Computed values

According to revPBE+D3(BJ), BaB6 (Pm-3m) (ε_biax = -1.5% in the (111) plane) has a calculated bandgap of 0.00 eV. According to GFN1-xTB (tight binding), lonsdaleite Ge (ε_biax = +1.5% in the (0001) plane) has a lowest zone-centre optic mode frequency (negative when imaginary) of 50.40 cm^-1. According to r2SCAN, VAgKO3 (Cmcm) has a max. atomic spin moment m_s of 1.040 Bohr magnetons. At the PBE level, K2NaAlF6 (Fm-3m) (+2% biaxial strain in the (111) plane) (remark: doubtful) shows a direction-averaged hole mass m_h (harmonic mean) of 4.263 mₑ. According to mBJ, ordered Ge1.5Si1.5N4 (Pm) has an electron band mass of 0.39 mₑ. According to PET-OMAD-S (machine-learned potential), Cd2PI (P3m1) has a Hill-averaged shear modulus G_H of 11.95 GPa, an E_VRH of 31.74 GPa, a C11 of 71.35 GPa, a C12 of 38.18 GPa, a C13 of 10.84 GPa and a C33 of 38.72 GPa. At the PBEsol level, ZnAu5Pt6 (P-6m2) shows a formation enthalpy of -0.04 eV per atom. According to PBEsol, FeNi (P-6m2) (-2.4% [1-100] uniaxial strain, lateral dimensions fixed) has an average Fermi velocity of 3.349 10⁵ m/s, a spin polarization around the Fermi energy of -38.64 %, a max. atomic spin moment m_s of 2.326 Bohr magnetons, a strain energy of 6.885 meV atom⁻¹ and an axial stress under uniaxial loading (tensile positive) of -8.059 GPa. When unstrained Fe0.5Ni0.5 (alloy, Fm-3m) is measured, the ordered moment is 2.54 μB (single crystal, for Fe, 300 K, disordered, neutron scattering).